Q: What does rev-vdW-DF2//r2SCAN+rVV10 give for the reaction Ru(tmm)(CO)3 → C7H5O3Ru* + H* (by C-H scission; Ru(tmm)(CO)3 = tricarbonyl(trimethylenemethane)ruthenium) at a full inhibitor layer of thiophene (bound by thiophene → C4H4S*; 2.5 per nm²), less one molecule per cell, on clean (0001) surface of ruthenium (supercell area of 1.57 nm²) (remark: not checked against measurements)?
A: The adsorbed-product state energy with respect to the isolated reactants is -1.75 eV.

Task: estimate the PBEsol result for perovskite SrZrO3 ((111) film at +2% biaxial strain, space group P21/c, pseudocubic axes a ≤ b ≤ c, single domain at 0 K and fixed strain) (remark: not checked against measurements).
Answer: avg. static dielectric constant κ 43.4, out-of-plane static dielectric constant 38.5, static εr (E ∥ a) 40.7, zero-frequency dielectric constant for E ∥ b 40.7 and c-axis static κ 48.8

Q: What does r2SCAN give for P substituting for Ti at the coincidence interface of C54 TiSi2(001) with Si-terminated 3C-SiC(111) (1 solute per 0.59 nm², 3:7 surface-cell coincidence, twist 10.7°, SiC strain 1.6% and 1%, axes set so that a < b < c) (remark: not checked against measurements; an idealized interface, with no sites tried inside the SiC; the two sides sheared, so it depends on the coverage)?
A: The E_seg^FS, substitutional solute from bulk TiSi2 to the TiSi2 fracture surface (negative = bound) is -3.82 eV.

Task: estimate the RPBE ΔSCF on r2SCAN+rVV10 geometries result for a C atom (bonded to 3 H and Al; one of 4 alike) of gaseous chlorodimethylaluminium dimer ([AlMe2Cl]2) (free molecule) (remark: its lab check passed, but lacked some of these elements).
Answer: vacuum-referenced C 1s core-level binding energy calibrated against one experimental peak 289.50 eV and ΔEB(C 1s) relative to C bound to 4 H in CH4(g) -1.34 eV

Q: What does r2SCAN give for off-center Hf on Cu's site in CuAl2 (space group I4/mcm) (remark: not checked against measurements; a host atom left its site as it relaxed; may depend on the cell's size)?
A: The formation energy relative to the most stable Hf site in the extreme Cu-rich limit, where a native defect has zero formation energy is 2.89 eV, the formation energy relative to the most stable Hf site in the extreme Al-rich limit, where a native defect has zero formation energy is 1.56 eV and the ΔEf relative to the most stable Hf site (midpoint chemical potentials) is 2.22 eV.

Task: estimate the PBEsol on rescaled r2SCAN geometries (VASP) result for Se substituting for Ge at an extrinsic stacking fault (ESF) on (111) in Ge (germanium) (space group No. 227) (defect charge 0, its bulk site taken as zero) (remark: not checked against measurements; the reference site may not be converged).
Answer: E_site at d = 1.2 Å from the fault center (cubic layer) -0.141 eV and E_seg (hexagonal stacking, 2.0 Å from the fault midplane) -0.148 eV

Task: estimate the ωB97X-D3(BJ) result for gaseous GaCl2(NMe3)⁺ (singlet, cation of: dichloro(trimethylamine)gallium).
Answer: central atom–ligand distance d(Ga–Cl) 2.079 angstrom, d(Ga–N) 1.975 angstrom, angle Cl-Ga-Cl 133 degrees, smallest angle between Ga–Cl and Ga–N bonds at the same Ga atom 112 degrees and maximum Cl–Ga–N valence angle 115 degrees

Task: estimate the harmonic transition-state theory on RPBE//rev-vdW-DF2 result for the reaction Ti(CH3CH(CH3)O)4(NH2)* + H* → Ti(CH3CH(CH3)O)3(NH2)* + CH3CH(CH3)OH* on N/Ti-terminated TiN(100) (remark: the saddle is only one stage's, and another may be higher; the barrier may be too low, as DFT didn't follow the whole path; DFT didn't follow the whole path).
Answer: log10 of the forward rate constant in s⁻¹ at 200 °C, per site at unit coverages 1.5, log10 of the forward rate constant in s⁻¹ at 300 °C, per site at unit coverages 3.7, log10 of the forward rate constant in s⁻¹ at 400 °C, per site at unit coverages 5.2 and log10 of the reverse rate constant in s⁻¹ at 300 °C, per site at unit coverages 4.4